Calculated properties

When LuMgCrS4 (space group Imma) is calculated with HSE06 hybrid DFT, the computed E_gap is 2.42 eV.
When a (011̄8) slab of boron monosulfide (BS) (space group R3m, No. 160) is calculated with r2SCAN+rVV10 (remark: may be polar), the γ_surf is 1.01 J/m^2.
We ran r2SCAN+rVV10 on the Cr2 Rh3 (001) surface (space group I4/mmm, No. 139) and found that its WF is 4.65 eV.
We ran r2SCAN meta-GGA on the K1 Pd5 Sb3 (010) surface (space group Cmcm, No. 63) and found that its WF is 4.01 eV.
We ran r2SCAN+rVV10 on the (021) surface of PaZr2 (space group Cmcm) and found that its γ_surf is 2.10 J/m^2.
When Ti2SnO6 (space group P-31m) is calculated with DD-r2SCANH with spin-orbit coupling, the smallest vertical gap relative to the band gap Eg, both from DD-r2SCANH is 0.48 eV.
When Mn13 Si3 (space group P4mm, No. 99) is calculated with r2SCAN meta-GGA, the elongation of the equilibrium crystal shape is 1.02, the flatness of the crystal's equilibrium form is 1, the weighted surface energy of the Wulff shape is 1.718 J/m^2, the E_form (5 nm NP) is 0.019 eV per atom and the Wulff crystal sphericity is 0.94.
When C3 Ga1 Nd3 (space group P6₃/m, No. 176) is calculated with r2SCAN+D4, the shear modulus G is 61 GPa and the modulus of elasticity is 153 GPa.
We ran r2SCAN meta-GGA on the Al7 Cu5 Y1 (001) surface (space group Imm2, No. 44) and found that its γ_surf is 1.39 J/m^2.
We ran r2SCAN meta-GGA on Al1 Os3 V2 (space group P3̄m1, No. 164) and found that its cell volume per atom is 13.5 A^3/atom.
When zirconium digermanide (ZrGe₂) (space group Cmcm, No. 63) is calculated with HSE06 hybrid DFT, the density ρ is 7.25 g/cm³ and the E_compound − E_competing phases is -52 meV/atom.
We ran r2SCAN meta-GGA on Mg1 Ru1 Sn2 (space group Fm3̄m, No. 225) and found that its computed E_gap is 0.00 eV.
We ran r2SCAN, against HSE06's band edges on Cu_Ag in chalcopyrite silver indium sulfide and found that its donor level below the CBM is 1.29 eV, its deepest defect level measured from the nearest band edge is 0.18 eV, its photon energy ħω_max at the maximum of the defect emission band is 1.13 eV and its classical energy barrier to non-radiative capture at the defect is 1.92 eV.
We ran r2SCAN meta-GGA on the (201) surface of La2Al4O9 (space group Pbam) and found that its γ_surf is 1.17 J/m^2.
We ran r2SCAN+U on manganese(III) metaphosphate (MnP₃O₉) (space group Cc, No. 9) and found that its computed minimum direct band gap is 1.57 eV.
We ran r2SCAN meta-GGA on neutral Vac_Cu in Cu2 Ge1 S1 Se2 (space group Cc, No. 9) (Cu-rich) and found that its energy of formation is 0.18 eV.